LDA predicts that BaLa2HfO6 (P21/c) has an electron effective mass of 0.71 m₀. PBE predicts that tetragonal zirconium niobium oxide ZrNbO4 (P4/mmm, #123) has a volume per atom of 10.8 Å³/atom.